DFT results

Compound  Space group  Case  Method  Remark  Result
the reaction SiBrCl2* → SiCl2* + Br* on Si-terminated tetragonal MoSi2(112)  -  -  rev-vdW-DF2  not checked against measurements  ΔE_rxn (species adsorbed separately) -0.37 eV
β-trisilicon tetranitride  -  substitutional C impurity at the Si site neighboring a substitutional Ge impurity at the Si site (C_Si–Ge_Si), charge 0, Cs symmetry, local vibrational mode: the 4th highest of 4, in a phonon gap  DFT-r2SCAN  may lie within the host's longitudinal optical band  mode kinetic energy fraction on the defect C 0.24; normalized kinetic energy distribution (KED) weight in the mode for a neighboring N atom 1.50 Å away from the defect's C 0.13; normalized kinetic energy distribution (KED) weight in the mode for a neighboring N atom 1.56 Å away from the defect's C 0.12; proportion of the vibrational mode's kinetic energy carried by an N neighbour 1.54 Å away from the C of the defect (greater share of 2 such neighbours) 0.10; fractional contribution to the mode kinetic energy from a Si atom in the neighbourhood of the defect 0.09; fraction of the mode's kinetic energy on an N atom 1.54 Å from the defect's C (smaller fraction of 2 such atoms) 0.07
O_i in a-InGaZnO4  -  at a site where it rests at charge 0 as a peroxide ion, with O bonded to Ga at 1.91 Å, In at 2.63 Å, and O bonded to In at 2.17 Å, In at 2.24 Å, Fermi level at the conduction band minimum, against ½O2  DD-PBE0  a learned potential made the glass; not checked against measurements, and a related check on crystals missed; a single hole may be bound too weakly; one site in one model; includes a lasting rearrangement of the glass; a lower form of another sort isn't counted  formation energy of the defect in the -1 charge state -0.12 eV
gaseous SnOBr⁺  -  rearranged, cation of: bromooxotin  ωB97M-V//ωB97X-D3(BJ)  -  ground-state 2S + 1 value 1
tantalum(IV) carbide  #225  substitutional Ag impurity at the Ta site (Ag_Ta)  optB86b-vdW on r2SCAN geometries  not checked against measurements  solution energy of Ag relative to bulk Ag and bulk Ta 5.69 eV
Sn2Ru  #140  r2SCAN structure  PBEsol + Boltzmann transport with a constant mean free path  not checked against measurements  relative resistivity change in a transverse magnetic field (orbital effect, averaged over three axes, B times mean free path of 100 T nm) 2.1 %; relative resistivity change in a transverse magnetic field (orbital effect, averaged over three axes, B times mean free path of 1000 T nm) 47 %; orbital contribution to the longitudinal magnetoresistance at Bλ = 100 T nm, averaged over x, y and z 1.8 %; orbital contribution to the longitudinal magnetoresistance at Bλ = 1000 T nm, averaged over x, y and z 26 %
H-covered Si(110)  -  band of the bend of SiH bonded to Ge and two Si (2 modes per cell) at the reacting site before the step H* + H* → H2(g) (at two bonded surface atoms (Ge-H and Ge-H)), 1.3 nm² cell  DFT-PBEsol  not checked against measurements; rough, from few k-points  IR band intensity per simulation cell (sum over both field directions parallel to the surface) 580 km/mol
fcc Rh Σ9 (221)[1-10] symmetrical tilt grain boundary containing P  -  interstitial, 1.15 solute atoms per nm²  PBEsol + Landauer transport  the same calculation in r2SCAN missed its lab check on pure metals' clean boundaries; may not be converged  change in specific resistance relative to the clean grain boundary 0.031 fΩ m²; resistance-area product 0.438 fΩ m²; mean electron reflection probability 49.6 %; ballistic Landauer conductance per unit area 1.132 ×10¹⁵ S/m²